Simulation summary

* Nb2C (Pnma), H in an interstitial position: r²SCAN binding energy for single-H insertion 0.72 eV, relaxation volume of one H interstitial 1.7 Å3, ΔM_tot of the cell on adding one H atom 0.00 μB
* DyPdAl (P-62m), interstitial H: r²SCAN (remark: 4f moments left out) binding energy for single-H insertion 0.46 eV, relaxation volume of one H interstitial 3.2 Å3, ΔM_tot of the cell on adding one H atom 0.00 μB
* HfZr5N5 (C2/m), interstitial H: r²SCAN binding energy for single-H insertion 0.60 eV, relaxation volume of one H interstitial -0.5 Å3, ΔM_tot of the cell on adding one H atom 0.00 μB
* Fe2Pd (Fd-3m), H in an interstitial position: r²SCAN binding energy for single-H insertion -0.28 eV, relaxation volume of one H interstitial 3.9 Å3
* TiNbB3 (Cmcm), H in an interstitial position: r²SCAN binding energy for single-H insertion -0.66 eV, relaxation volume of one H interstitial 2.2 Å3, ΔM_tot of the cell on adding one H atom 0.00 μB
* Pd3In2P (Cmcm), H in an interstitial position: r²SCAN binding energy for single-H insertion -0.73 eV, relaxation volume of one H interstitial 3.9 Å3, ΔM_tot of the cell on adding one H atom 0.00 μB
* ordered In0.75Al0.25N (Cm), H in an interstitial position: r²SCAN (remark: may include the filling of a band) binding energy for single-H insertion -0.74 eV
* Hf5O2N5 (C2/m), H in an interstitial position: r²SCAN binding energy for single-H insertion -0.45 eV, relaxation volume of one H interstitial 2.3 Å3, ΔM_tot of the cell on adding one H atom 0.00 μB
* Sc4HfN5 (Immm), interstitial H: r²SCAN binding energy for single-H insertion -1.67 eV, relaxation volume of one H interstitial 2.8 Å3, ΔM_tot of the cell on adding one H atom 0.00 μB
* Fe5Co (Cmmm), H in an interstitial position: r²SCAN binding energy for single-H insertion -0.16 eV, relaxation volume of one H interstitial 2.6 Å3, ΔM_tot of the cell on adding one H atom 0.09 μB, drop in the cell's total magnetization with one H atom added -0.09 μB
* Ba5Ga6O14 (Cmc21), H in an interstitial position: r²SCAN (remark: may include the filling of a band) binding energy for single-H insertion -1.36 eV
* Sc5TaN6 (C2/m), interstitial H: r²SCAN binding energy for single-H insertion -1.59 eV, relaxation volume of one H interstitial 3.6 Å3, ΔM_tot of the cell on adding one H atom 0.00 μB
* Zr4N5 (C2/m), H in an interstitial position: r²SCAN (remark: in a cell of 18 atoms) binding energy for single-H insertion -0.53 eV, relaxation volume of one H interstitial 0.8 Å3
* La2AgIn8 (P4/mmm), interstitial H: r²SCAN binding energy for single-H insertion -0.31 eV, relaxation volume of one H interstitial 3.5 Å3, ΔM_tot of the cell on adding one H atom 0.00 μB
* Tb2MgPd2 (P4/mbm), H in an interstitial position: r²SCAN (remark: 4f moments left out) binding energy for single-H insertion 0.56 eV, relaxation volume of one H interstitial -2.0 Å3, ΔM_tot of the cell on adding one H atom 0.00 μB
* HfZr5C4 (C2/m), interstitial H: r²SCAN binding energy for single-H insertion 0.85 eV, relaxation volume of one H interstitial -0.6 Å3, ΔM_tot of the cell on adding one H atom 0.00 μB
* Zr15N16 (P-1), H in an interstitial position: r²SCAN binding energy for single-H insertion -0.53 eV, relaxation volume of one H interstitial 1.3 Å3, ΔM_tot of the cell on adding one H atom 0.00 μB
* Ta4N5 (I4/m), H in an interstitial position: r²SCAN binding energy for single-H insertion -1.21 eV, relaxation volume of one H interstitial 1.7 Å3, ΔM_tot of the cell on adding one H atom 0.00 μB
* ZnIn2GeN4 (I-42m), H in an interstitial position: r²SCAN (remark: may include the filling of a band) binding energy for single-H insertion -0.71 eV
* Cu7Ga5 (P-1), H in an interstitial position: r²SCAN binding energy for single-H insertion -0.93 eV, relaxation volume of one H interstitial 6.1 Å3, ΔM_tot of the cell on adding one H atom 0.00 μB
* Cu2Zn (P-3m1), H in an interstitial position: r²SCAN binding energy for single-H insertion -0.34 eV, relaxation volume of one H interstitial 3.0 Å3, ΔM_tot of the cell on adding one H atom 0.00 μB
* MnNi4 (I4/m), H in an interstitial position: r²SCAN binding energy for single-H insertion -0.13 eV, relaxation volume of one H interstitial 2.2 Å3, ΔM_tot of the cell on adding one H atom -0.32 μB, drop in the cell's total magnetization with one H atom added 0.32 μB
* MoRu7 (P-6m2), H in an interstitial position: r²SCAN binding energy for single-H insertion -0.08 eV, relaxation volume of one H interstitial 2.1 Å3, ΔM_tot of the cell on adding one H atom 0.00 μB
* Cu8Si (I4/mmm), H in an interstitial position: r²SCAN binding energy for single-H insertion -0.51 eV, relaxation volume of one H interstitial 2.8 Å3, ΔM_tot of the cell on adding one H atom 0.00 μB